DFT results

compound & symmetry & case & theory & remark & theoretical widest gap near the Fermi level [eV] & theoretical gap between filled and empty levels [eV] & net spin moment of the cell [μB] & largest spin moment on one atom [μB] \\
\hline
SnMgGe$_{2}$O$_{6}$ & #146 & $\mathrm{Bi_{Ge}}$ (site 2 of 2), 1 of 8 replaced & DD-RSH-CAM & doubtful: the moment doesn't fit the electron count, so bands are partly filled on this k-mesh & 3.262 & 0.000 & 0.750 & 0.100 \\